Simulation summary

PBEsol run on BiTeF [P6_3mc] finished: static k value = 32.0
r²SCAN+D3(BJ)-ATM run on CdBa2TeO6 [R-3], (0001) biaxial strain, ε∥ = +3.6%, ε⊥ = 0 finished: static k value = 21.7
PBEsol run on CsH2As [Amm2] finished: static k value = 9.7
PBEsol run on NaScAg2Cl6 [R3] finished: static k value = 10.0
r2SCAN run on Al2SrTe4 [P4/nbm] finished: static k value = 10.4
r²SCAN+D3(BJ)-ATM run on Cs2CdCl2Br2 [I4/mmm] finished: static k value = 6.8
r2SCAN run on Zn2AcPN4 [I-42m], +1.5% (100) biaxial strain finished: static k value = 16.9
PBEsol run on InAl4SbP4 [Cm] (remark: doubtful) finished: static k value = 12.0
r2SCAN run on TlHfS2Cl [P21/m], -1.5% uniaxial strain along [010] finished: static k value = 22.4
r²SCAN+D3(BJ) run on ordered Cd0.5Mg0.5S0.25Se0.75 [P3m1] finished: static k value = 7.8
PBEsol run on BaZnO2 [Cmcm] finished: static k value = 19.5
r2SCAN run on SnSrF6 [P312], [11-20]–[1-100] shear strain: +1.8% finished: static k value = 6.0
PBEsol run on Zn2Ba2O2SeTe [P3m1] (remark: doubtful) finished: static k value = 12.2
PBEsol run on tetragonal scheelite VBiO4 [I4_1/a], (110) biaxial strain, ε∥ = +3%, ε⊥ = 0 finished: static k value = 80.1 [experiment: unstrained VBiO4 (C2/c): static permittivity = 68 (ceramic, microwave frequency)]
r²SCAN+D3(BJ)-ATM run on VCuMgO4 [Cmcm] finished: static k value = 11.9
PBEsol run on Mg4SrO5 [C2/m] finished: static k value = 13.7